Relaxed structures from a DFT study of interstitial O near the interface of amorphous HfO2 on amorphous Al2O3

They can include metastable forms and reference structures, such as a clean host or a free molecule. Learned potentials proposed many of the starting structures, and made any amorphous part.

A periodic cell (Al52Hf40O159, charge -2), relaxed in r2SCAN:
251
Lattice="11 0 0 0 11 0 0 0 23.3476" pbc="T T T"
Al 0.916 1.239 0.02
Al 7.686 5.769 0.008
O 0.785 4.74 0.17
Hf 10.879 6.751 0.372
O 2.203 0.059 0.529
Hf 4.902 2.317 0.468
O 9.723 3.104 0.596
O 6.734 7.216 0.648
O 3.675 5.684 0.661
Hf 8.213 1.828 0.795
Hf 7.744 8.954 1.121
Hf 4.321 10.169 1.076
O 9.522 8.013 1.264
O 1.086 8.233 1.418
O 8.449 10.934 1.428
O 4.221 7.987 1.498
O 1.019 2.048 1.609
O 7.493 5.074 1.644
O 4.176 1.183 1.905
O 5.08 3.847 1.952
Hf 5.345 5.919 1.966
O 6.104 9.88 1.99
O 10.204 5.633 2.063
Hf 0.085 3.833 2.215
O 6.871 1.752 2.443
Hf 2.225 0.835 2.827
O 3.171 10.037 2.783
Hf 10.595 8.622 3.037
O 1.683 4.451 3.102
O 0.439 10.474 3.146
Hf 2.768 8.085 3.154
O 8.326 9.153 3.206
Hf 8.463 5.322 3.389
O 3.843 6.375 3.385
Hf 7.283 10.969 3.438
O 9.565 3.498 3.54
O 6.564 6.507 3.559
Hf 5.345 2.71 3.676
O 1.026 7.371 3.842
O 9.389 7.073 4.105
O 3.62 1.825 4.17
O 7.122 3.956 4.334
O 8.973 0.633 4.393
O 1.308 1.346 4.539
O 4.585 4.313 4.596
Hf 2.696 5.179 4.655
Hf 7.501 7.983 4.761
O 6.39 9.8 4.866
O 3.256 8.537 5.014
O 6.518 1.536 5.051
Hf 8.469 2.534 5.079
O 10.625 9.114 5.093
Hf 10.871 0.112 5.189
O 2.075 3.57 5.657
Hf 5.786 5.586 5.673
O 7.828 6.012 5.675
Hf 10.682 7.205 5.915
O 5.807 7.589 5.917
O 10.137 5.025 5.992
O 4.232 0.264 6.144
Hf 2.689 1.643 6.105
O 10.32 2.075 6.127
O 1.414 6.048 6.052
Hf 4.686 9.283 6.082
O 8.524 8.506 6.336
O 3.89 5.858 6.521
O 1.472 10.97 6.645
O 8.152 3.197 6.921
O 4.475 2.852 6.975
Hf 0.693 4.134 6.988
Hf 5.725 1.251 7.185
O 1.032 8.219 7.257
O 9.956 10.645 7.348
O 7.795 0.852 7.385
Hf 8.545 5.13 7.424
O 6.389 5.068 7.543
Hf 7.997 9.862 7.569
Hf 2.61 6.956 7.687
O 1.652 2.378 7.83
O 9.794 6.851 7.777
O 5.943 10.144 7.753
O 3.775 8.687 7.884
Hf 9.522 1.758 8.014
Hf 0.719 9.966 8.234
O 10.16 3.791 8.376
O 1.569 5.305 8.393
Hf 4.987 4.055 8.601
O 3.991 0.844 8.739
O 6.112 2.368 8.903
O 0.076 0.804 9.336
O 4.193 5.9 9.301
O 8.494 9.21 9.332
Hf 4.362 9.944 9.433
O 8.473 5.469 9.478
Hf 2.256 1.671 9.645
O 3.29 3.501 9.65
O 2.192 10.352 9.672
Hf 9.558 7.291 9.773
O 0.078 8.684 9.828
O 8.936 2.147 9.929
O 2.268 7.278 9.896
O 5.866 8.443 10.018
Hf 2.249 5.191 10.275
O 0.91 3.679 10.528
Hf 9.642 4.003 10.463
O 5.937 10.925 10.474
Hf 5.606 1.881 10.819
O 5.674 3.979 10.758
O 10.656 5.976 10.923
Hf 4.607 7.122 10.86
Hf 7.361 9.557 11.018
O 3.679 8.941 11.201
Hf 10.279 0.8 11.255
O 3.742 1.5 11.294
Hf 1.568 8.844 11.276
O 8.49 7.785 11.416
O 1.336 1.388 11.621
O 8.352 0.232 11.728
O 8.311 4.403 11.984
Al 6.583 4.719 12.021
O 3.262 5.92 11.969
O 6.219 6.465 11.984
O 10.217 2.672 12.055
O 0.068 10.07 12.073
Al 0.927 3.128 12.231
O 6.535 2.033 12.617
Al 10.814 6.211 12.697
Al 2.795 1.156 12.785
O 1.155 7.402 12.754
Al 7.601 7.268 12.919
O 7.024 9.034 12.933
O 0.705 4.726 13.081
Al 8.209 1.307 13.262
O 2.182 10.456 13.321
O 2.266 2.849 13.408
O 9.163 6.257 13.504
O 9.923 0.724 13.639
Al 2.771 6.557 13.595
O 4.307 0.594 13.677
O 6.647 4.528 13.807
Al 8.437 4.51 13.944
Al 0.401 10.629 13.87
O 3.498 8.143 13.985
Al 5.705 1.502 14.118
O 8.706 2.779 14.239
O 4.433 5.817 14.377
Al 3.658 9.969 14.361
O 7.105 0.44 14.458
Al 6.898 9.675 14.572
Al 1.574 4.039 14.722
O 6.837 7.202 14.657
Al 10.277 2.087 14.913
Al 4.935 7.497 14.931
O 0.899 1.145 14.976
Al 5.431 4.57 15.072
O 2.018 5.785 15.057
O 5.273 9.346 15.064
O 10.832 9.575 15.158
O 5.304 2.731 15.327
O 10.874 3.788 15.359
O 8.236 9.151 15.591
O 8.479 5.151 15.784
Al 8.191 7.299 15.88
O 3.177 10.805 15.901
Al 2.204 1.316 16.137
O 2.431 3.135 16.051
O 9.958 7.081 16.221
O 9.647 1.185 16.285
Al 9.303 10.397 16.326
Al 10.28 5.197 16.439
Al 0.065 8.449 16.49
O 4.24 7.243 16.582
O 5.863 4.904 16.789
Al 2.406 6.292 16.783
Al 5.6 2.34 17.092
O 1.639 7.936 17.146
O 7.323 2.834 17.259
Al 7.586 4.644 17.261
O 0.78 5.58 17.309
O 7.253 7.181 17.41
O 5.47 0.662 17.482
Al 8.543 1.623 17.544
Al 4.052 10.587 17.462
O 10.368 9.743 17.579
O 8.012 10.958 17.573
Al 2.699 3.339 17.848
Al 5.479 7.633 17.764
O 2.636 1.472 17.853
O 3.204 5.175 17.937
O 9.688 4.432 17.992
O 5.262 9.339 18.031
O 4.526 3.155 18.182
O 2.607 10.128 18.41
Al 4.898 4.888 18.461
Al 6.666 10.386 18.56
Al 1.929 8.604 18.763
O 1.241 3.571 18.896
Al 0.274 5.059 18.949
O 7.535 5.044 19.009
O 9.163 2.06 19.1
O 5.349 6.527 19.112
Al 7.821 6.993 19.195
Al 10.635 10.429 19.218
O 7.474 8.907 19.363
O 0.627 0.85 19.514
Al 8.869 3.866 19.55
O 9.522 6.795 19.483
Al 2.455 0.571 19.56
O 0.418 8.897 19.606
O 1.007 6.338 20.042
O 3.048 8.01 19.967
O 6.803 0.507 20.055
O 4.099 0.054 20.153
Al 0.787 2.508 20.268
O 5.067 4.407 20.362
Al 10.729 7.527 20.427
O 9.401 10.71 20.428
Al 8.338 1.29 20.515
O 2.556 2.143 20.481
O 10.399 4.059 20.568
O 7.88 3.071 20.818
Al 5.657 6.076 20.927
Al 2.589 6.527 20.92
O 7.158 7.039 20.942
Al 3.734 9.428 20.929
Al 3.672 3.302 21.11
Al 7.062 8.784 21.068
O 2.021 10.198 21.138
Al 5.434 0.427 21.228
O 5.515 9.488 21.297
O 2.647 4.787 21.358
O 5.122 2.261 21.507
Al 6.407 3.513 21.563
O 4.297 6.822 21.708
O 0.436 2.392 22.085
O 10.675 8.16 22.107
Al 9.372 10.482 22.172
O 8.506 1.026 22.305
O 6.423 5.103 22.319
Al 10.412 3.935 22.452
O 8.068 9.317 22.458
O 1.91 7.106 22.588
O 9.384 5.565 22.761
O 3.505 9.091 22.794
Hf 1.39 9.396 22.797
O 3.269 3.101 23.026
O 10.868 10.797 23.02
O 5.268 0.378 23.059
Al 2.528 4.689 23.134
O 6.776 2.821 23.263
Al 3.638 7.328 23.267

A periodic cell (Al52Hf40O159, charge +2), relaxed in HSE06:
251
Lattice="11 0 0 0 11 0 0 0 23.3476" pbc="T T T"
Al 7.824 5.706 0.045
O 0.776 4.472 0.144
Al 3.306 7.096 0.066
Hf 0.065 6.512 0.294
Hf 1.181 9.463 0.352
O 2.405 0.118 0.517
Hf 4.666 2.278 0.466
O 3.79 5.378 0.485
O 9.65 3.062 0.551
O 7.19 7.247 0.617
Hf 8.111 1.871 0.849
Hf 4.512 9.981 1.036
O 10.063 8.216 1.15
Hf 8.068 8.939 1.083
O 1.763 7.559 1.15
O 4.428 7.766 1.361
O 8.573 10.995 1.416
O 0.991 1.919 1.639
O 7.444 4.933 1.609
O 6.312 9.783 1.834
Hf 5.316 5.769 1.911
O 4.347 1.09 1.992
O 5.017 3.7 1.982
O 10.174 5.591 1.998
Hf 0.071 3.729 2.186
O 0.861 9.85 2.334
O 6.987 1.724 2.605
Hf 2.31 0.696 2.745
O 3.401 9.895 2.677
O 1.619 4.396 3.08
Hf 2.864 7.961 3.103
Hf 10.614 8.375 3.17
O 8.436 9.041 3.164
O 3.855 6.228 3.328
Hf 8.413 5.235 3.354
Hf 7.362 10.873 3.396
O 9.526 3.458 3.547
O 6.576 6.434 3.498
Hf 5.268 2.599 3.706
O 1.12 7.21 3.683
O 3.456 1.801 4.13
O 9.388 6.947 4.169
O 7.077 3.937 4.347
O 1.223 0.858 4.428
O 8.948 0.567 4.474
O 4.507 4.207 4.633
Hf 2.595 5.111 4.649
Hf 7.438 7.907 4.736
O 6.347 9.728 4.736
O 3.198 8.468 4.98
O 10.73 9.168 4.989
Hf 8.369 2.499 5.084
O 6.447 1.526 5.155
Hf 10.739 0.116 5.487
O 1.875 3.481 5.585
Hf 5.694 5.535 5.677
O 7.726 6.02 5.755
O 5.743 7.564 5.865
O 1.291 6.035 6.036
Hf 4.618 9.257 6.033
O 4.166 0.24 6.074
Hf 2.611 1.601 6.091
O 10.026 5.067 6.143
Hf 10.481 7.159 6.086
O 10.252 2.074 6.209
O 8.554 8.578 6.223
O 3.785 5.843 6.477
O 1.391 0.01 6.809
O 8.07 3.157 6.938
O 4.328 2.794 7.013
Hf 0.607 4.098 7.028
Hf 5.618 1.213 7.216
O 0.866 8.198 7.299
O 9.869 10.619 7.403
O 7.692 0.804 7.541
Hf 8.401 5.095 7.506
O 6.252 5 7.551
Hf 2.493 6.952 7.635
Hf 7.903 9.816 7.58
O 5.86 10.079 7.684
O 1.593 2.398 7.835
O 3.682 8.665 7.843
O 9.557 6.904 7.865
Hf 9.384 1.795 8.109
Hf 0.613 9.937 8.339
O 10.039 3.801 8.438
O 1.53 5.283 8.378
O 3.873 0.743 8.64
Hf 4.847 4.016 8.64
O 5.969 2.355 8.951
O 10.964 0.802 9.363
O 4.117 5.885 9.357
O 8.358 9.23 9.373
Hf 4.292 9.888 9.414
Hf 2.244 1.627 9.583
O 8.351 5.471 9.562
O 3.156 3.5 9.708
O 2.109 10.32 9.721
O 2.101 7.285 9.855
Hf 9.383 7.336 9.862
O 10.934 8.715 9.9
O 8.854 2.191 10.031
O 5.805 8.445 10.042
Hf 2.175 5.252 10.284
O 5.864 10.936 10.416
Hf 9.561 4.07 10.546
O 0.721 3.87 10.573
O 5.613 3.973 10.844
Hf 5.638 1.884 10.899
Hf 4.6 7.098 10.895
O 10.458 6.094 11.038
Hf 7.255 9.618 11.084
O 3.75 1.46 11.213
O 3.608 8.886 11.182
Hf 10.215 0.846 11.283
Hf 1.5 8.861 11.258
O 1.304 1.485 11.539
O 8.357 7.881 11.513
O 8.283 0.262 11.795
O 3.176 6.036 12.015
O 8.255 4.457 12.121
Al 6.512 4.719 12.117
O 6.152 6.468 12.085
O 0.039 10.149 12.105
O 10.172 2.678 12.157
Al 0.864 3.196 12.199
Al 2.759 1.253 12.681
O 6.528 2.077 12.726
Al 10.699 6.333 12.774
O 1.077 7.507 12.822
Al 7.482 7.344 12.989
O 6.814 9.099 13.018
O 0.607 4.831 13.082
O 2.276 2.992 13.272
O 2.18 10.53 13.262
Al 8.163 1.309 13.356
O 9.043 6.402 13.635
Al 2.67 6.754 13.585
O 4.274 0.731 13.652
O 9.827 0.687 13.767
O 6.554 4.546 13.918
Al 0.394 10.689 13.858
Al 8.352 4.525 14.007
O 3.562 8.268 14.021
Al 5.69 1.557 14.217
O 8.659 2.8 14.341
Al 3.616 10.11 14.292
O 4.362 5.865 14.529
O 7.05 0.456 14.561
Al 1.529 4.252 14.555
Al 6.855 9.687 14.69
O 0.938 1.296 14.765
O 6.747 7.353 14.772
Al 10.275 2.133 14.885
O 1.913 6.014 15.049
Al 4.893 7.524 15.002
Al 5.326 4.562 15.169
O 10.919 9.665 15.243
O 10.887 3.835 15.342
O 5.185 9.544 15.356
O 5.284 2.726 15.504
O 8.282 9.189 15.634
O 3.197 0.022 15.825
Al 2.337 1.615 15.767
O 2.523 3.457 15.79
O 8.458 5.204 15.811
Al 8.263 7.295 15.848
O 10.047 7.044 16.254
Al 9.406 10.447 16.321
O 9.811 1.253 16.368
Al 10.297 5.18 16.423
Al 0.102 8.445 16.506
O 4.248 7.337 16.676
Al 2.491 6.384 16.756
O 5.852 4.867 16.896
Al 4.411 10.362 17.017
O 1.645 7.932 17.247
Al 5.636 2.372 17.275
Al 7.619 4.75 17.327
O 0.891 5.333 17.311
O 7.368 7.151 17.448
O 5.508 0.661 17.516
O 2.239 1.906 17.48
O 7.386 2.896 17.491
Al 8.701 1.73 17.603
Al 2.067 3.764 17.552
O 10.338 9.633 17.629
O 8.149 0.074 17.662
Al 5.604 7.588 17.799
O 3.228 5.165 17.889
O 9.642 4.467 17.986
O 5.484 9.302 18.048
O 2.907 10.233 18.251
O 4.562 3.096 18.51
Al 4.91 4.915 18.474
Al 6.815 10.383 18.579
Al 2.185 0.748 18.701
Al 2.116 8.748 18.757
O 1.075 3.556 19.042
Al 0.112 5.145 19.058
O 7.616 5.217 19.067
O 5.281 6.552 19.148
O 9.362 2.137 19.235
Al 8.072 7.069 19.212
Al 10.544 10.331 19.227
O 0.566 0.775 19.309
O 7.725 8.968 19.385
O 9.805 6.849 19.504
Al 8.737 3.941 19.595
O 0.663 9.066 19.733
O 1.163 6.288 19.941
Al 0.144 2.429 20.031
O 3.07 7.984 19.986
O 6.75 0.45 20.093
O 2.915 1.641 20.082
Al 4.035 3.164 20.301
O 5.362 4.454 20.317
Al 0.06 7.577 20.498
O 9.434 10.834 20.463
Al 8.267 1.303 20.551
O 10.222 4.156 20.576
O 7.733 3.022 20.73
Al 2.742 6.263 20.758
O 3.85 10.737 20.804
Al 5.816 6.107 20.938
O 7.286 7.096 20.884
O 2.977 4.441 21.042
O 2.82 0.647 21.084
Al 7.306 8.824 21.094
Al 4.051 8.733 21.259
Al 5.474 0.35 21.368
O 5.048 2.223 21.431
O 5.679 9.423 21.394
Al 6.363 3.519 21.648
O 4.378 6.933 21.698
O 0.379 2.353 21.84
O 0.11 8.052 22.199
Al 9.496 10.702 22.227
O 8.439 1.098 22.318
O 6.54 5.144 22.33
Al 10.378 3.851 22.432
O 1.988 6.294 22.396
O 8.354 9.361 22.419
O 9.473 5.512 22.726
Al 2.517 4.51 22.843
O 3.175 8.921 22.822
O 0.071 10.942 22.906
O 5.294 0.38 23.113
Al 1.312 1.503 23.235
O 2.806 2.742 23.16
O 6.582 2.774 23.291

A periodic cell (Al52Hf40O159, charge +2), relaxed in HSE06:
251
Lattice="11 0 0 0 11 0 0 0 23.3476" pbc="T T T"
Al 7.822 5.707 0.043
O 0.774 4.473 0.143
Al 3.305 7.097 0.065
Hf 0.064 6.512 0.293
Hf 1.18 9.464 0.351
O 2.403 0.119 0.516
Hf 4.665 2.279 0.464
O 9.649 3.062 0.55
O 3.789 5.379 0.484
O 7.188 7.248 0.616
Hf 8.11 1.871 0.848
Hf 4.51 9.981 1.035
O 1.762 7.56 1.149
O 10.061 8.216 1.149
Hf 8.067 8.939 1.082
O 4.426 7.766 1.36
O 8.572 10.995 1.415
O 0.989 1.92 1.638
O 7.443 4.933 1.608
O 6.311 9.783 1.833
Hf 5.315 5.769 1.91
O 4.345 1.09 1.99
O 5.015 3.701 1.981
O 10.173 5.592 1.997
Hf 0.07 3.729 2.185
O 0.86 9.851 2.333
O 6.986 1.724 2.604
Hf 2.309 0.697 2.744
O 3.4 9.896 2.676
O 1.617 4.396 3.078
Hf 2.863 7.962 3.101
Hf 10.613 8.376 3.169
O 8.435 9.041 3.163
O 3.853 6.228 3.326
Hf 8.411 5.236 3.353
Hf 7.361 10.873 3.395
O 9.525 3.458 3.546
O 6.575 6.434 3.497
Hf 5.266 2.6 3.705
O 1.119 7.21 3.682
O 3.454 1.802 4.128
O 9.387 6.948 4.167
O 7.075 3.938 4.346
O 1.222 0.859 4.427
O 8.946 0.567 4.473
O 4.506 4.207 4.632
Hf 2.594 5.112 4.647
Hf 7.437 7.907 4.735
O 6.346 9.729 4.735
O 3.197 8.468 4.979
O 10.729 9.169 4.988
Hf 8.368 2.499 5.083
O 6.445 1.526 5.154
Hf 10.737 0.117 5.485
O 1.874 3.481 5.584
Hf 5.693 5.536 5.676
O 7.725 6.021 5.753
O 5.742 7.564 5.864
O 1.29 6.036 6.035
Hf 4.617 9.257 6.032
O 4.165 0.241 6.072
Hf 2.609 1.602 6.089
O 10.024 5.067 6.142
Hf 10.48 7.16 6.085
O 10.251 2.075 6.208
O 8.553 8.579 6.222
O 3.784 5.843 6.476
O 1.389 0.01 6.808
O 8.069 3.158 6.937
O 4.326 2.795 7.011
Hf 0.605 4.099 7.026
Hf 5.617 1.213 7.215
O 0.865 8.199 7.298
O 9.868 10.619 7.401
O 7.691 0.804 7.54
O 6.251 5 7.549
Hf 8.4 5.096 7.505
Hf 2.492 6.953 7.634
Hf 7.902 9.817 7.579
O 5.859 10.079 7.682
O 1.591 2.399 7.834
O 3.681 8.666 7.841
O 9.555 6.905 7.864
Hf 9.383 1.795 8.108
Hf 0.611 9.937 8.338
O 10.037 3.801 8.437
O 1.528 5.283 8.377
O 3.871 0.744 8.639
Hf 4.845 4.017 8.638
O 5.968 2.355 8.95
O 10.963 0.802 9.361
O 4.116 5.885 9.356
O 8.357 9.23 9.371
Hf 4.291 9.889 9.413
Hf 2.242 1.628 9.582
O 8.35 5.471 9.561
O 3.154 3.501 9.707
O 2.107 10.321 9.72
O 2.1 7.285 9.854
Hf 9.382 7.337 9.861
O 10.932 8.715 9.899
O 8.852 2.192 10.029
O 5.804 8.445 10.041
Hf 2.173 5.253 10.283
O 5.863 10.936 10.415
Hf 9.559 4.07 10.545
O 0.719 3.87 10.572
O 5.612 3.973 10.842
Hf 5.636 1.885 10.898
Hf 4.598 7.099 10.893
O 10.457 6.094 11.037
Hf 7.253 9.619 11.083
O 3.749 1.461 11.211
O 3.606 8.886 11.181
Hf 10.214 0.846 11.281
Hf 1.499 8.862 11.257
O 1.303 1.485 11.538
O 8.356 7.882 11.512
O 8.282 0.262 11.794
O 3.174 6.036 12.014
O 8.253 4.457 12.12
Al 6.511 4.719 12.116
O 6.151 6.469 12.083
O 0.037 10.149 12.104
O 10.17 2.678 12.155
Al 0.862 3.196 12.197
Al 2.757 1.253 12.68
O 6.527 2.077 12.724
Al 10.697 6.333 12.772
O 1.076 7.507 12.821
Al 7.48 7.344 12.987
O 6.812 9.099 13.017
O 0.605 4.831 13.081
O 2.275 2.992 13.271
O 2.178 10.531 13.261
Al 8.162 1.31 13.354
O 9.042 6.402 13.633
Al 2.669 6.754 13.584
O 4.273 0.731 13.651
O 9.825 0.687 13.765
O 6.552 4.546 13.916
Al 0.393 10.69 13.857
Al 8.35 4.526 14.006
O 3.561 8.268 14.02
Al 5.688 1.558 14.215
O 8.658 2.8 14.34
Al 3.615 10.111 14.291
O 4.361 5.865 14.528
O 7.048 0.457 14.559
Al 1.527 4.252 14.554
Al 6.854 9.688 14.689
O 0.937 1.297 14.764
O 6.745 7.353 14.771
Al 10.273 2.134 14.884
O 1.912 6.014 15.048
Al 4.891 7.524 15.001
Al 5.325 4.562 15.168
O 10.918 9.666 15.242
O 10.885 3.836 15.34
O 5.184 9.544 15.355
O 5.282 2.727 15.503
O 8.28 9.19 15.633
O 3.196 0.022 15.823
Al 2.336 1.615 15.765
O 2.522 3.457 15.789
O 8.457 5.204 15.81
Al 8.262 7.295 15.847
O 10.046 7.045 16.253
Al 9.405 10.448 16.319
O 9.81 1.254 16.367
Al 10.296 5.181 16.422
Al 0.1 8.445 16.504
O 4.246 7.337 16.675
Al 2.49 6.385 16.754
O 5.851 4.868 16.895
Al 4.409 10.363 17.016
O 1.644 7.933 17.246
Al 5.634 2.373 17.273
Al 7.618 4.75 17.326
O 0.89 5.334 17.31
O 7.366 7.151 17.447
O 5.507 0.662 17.514
O 2.238 1.906 17.479
O 7.385 2.896 17.489
Al 8.699 1.731 17.602
Al 2.065 3.764 17.55
O 10.337 9.634 17.627
O 8.148 0.074 17.66
Al 5.603 7.588 17.798
O 3.227 5.166 17.887
O 9.641 4.467 17.985
O 5.482 9.302 18.047
O 2.905 10.234 18.25
O 4.561 3.096 18.508
Al 4.908 4.915 18.473
Al 6.814 10.384 18.578
Al 2.183 0.749 18.7
Al 2.115 8.748 18.756
O 1.074 3.557 19.04
Al 0.11 5.146 19.056
O 7.615 5.218 19.065
O 5.279 6.552 19.147
O 9.361 2.137 19.233
Al 8.07 7.069 19.21
Al 10.543 10.331 19.226
O 0.564 0.776 19.308
O 7.724 8.968 19.383
O 9.804 6.849 19.503
Al 8.735 3.941 19.594
O 0.661 9.067 19.732
O 1.161 6.289 19.94
Al 0.142 2.429 20.03
O 3.068 7.984 19.985
O 6.749 0.45 20.092
O 2.913 1.641 20.081
Al 4.034 3.165 20.3
O 5.361 4.455 20.316
Al 8.265 1.303 20.549
Al 0.059 7.577 20.497
O 9.432 10.834 20.462
O 10.221 4.156 20.575
O 7.731 3.023 20.729
Al 2.741 6.263 20.756
O 3.848 10.738 20.803
Al 5.815 6.108 20.937
O 7.285 7.097 20.883
O 2.975 4.442 21.041
O 2.819 0.647 21.083
Al 7.305 8.824 21.092
Al 4.05 8.733 21.258
Al 5.473 0.351 21.366
O 5.046 2.223 21.43
O 5.678 9.423 21.392
Al 6.362 3.519 21.647
O 4.376 6.934 21.697
O 0.378 2.354 21.838
O 0.108 8.052 22.198
Al 9.495 10.703 22.226
O 8.438 1.099 22.317
O 6.539 5.144 22.328
Al 10.377 3.851 22.431
O 1.987 6.295 22.395
O 8.353 9.362 22.418
O 9.472 5.512 22.725
Al 2.516 4.51 22.842
O 3.174 8.921 22.82
O 0.07 10.943 22.905
O 5.293 0.381 23.112
Al 1.31 1.503 23.234
O 2.805 2.742 23.159
O 6.58 2.775 23.289
